Calculated properties

| Crystal | Symmetry | System | Functional | Remark | Result | measured |
|---|---|---|---|---|---|---|
| Mo2N | R-3m | - | LAK | - | density of states within about 0.2 eV of the Fermi level 0.540 states/eV per atom; mean Fermi velocity 3.843 10⁵ m/s | - |
| AlNSn₂ | P6₃/mmc | constrained to the InSn₂N lattice | LAK | doubtful: the k-mesh, or the interpolation on it, may be too coarse | density of states within about 0.2 eV of the Fermi level 0.343 states/eV per atom | - |
| Ni₃Sb | P6₃/mmc | - | r2SCAN | - | density of states within about 0.2 eV of the Fermi level 0.739 states/eV per atom | - |
| IrNi₃Si₄ | R3 | - | PBEsol | - | density of states within about 0.2 eV of the Fermi level 0.267 states/eV per atom | - |
| V6CN2 | P312 | - | PBEsol | - | density of states within about 0.2 eV of the Fermi level 0.516 states/eV per atom | - |
| Ti3Co3GeSi2 | P-62m | -0.8% biaxial strain in the (0001) plane | PW91 | - | density of states within about 0.2 eV of the Fermi level 0.741 states/eV per atom | - |
| CoNi | P6₃/mmc | - | PBEsol | - | density of states within about 0.2 eV of the Fermi level 1.022 states/eV per atom; mean Fermi velocity 3.199 10⁵ m/s; spin polarisation near the Fermi level -69.85 %; largest spin moment on one atom 1.643 μB | CoNi (Fm-3m): ordered moment 1.8 μB (for Co, neutron diffraction) |
| NiZr₂ | I4/mcm | - | AM05 | - | density of states within about 0.2 eV of the Fermi level 1.022 states/eV per atom | - |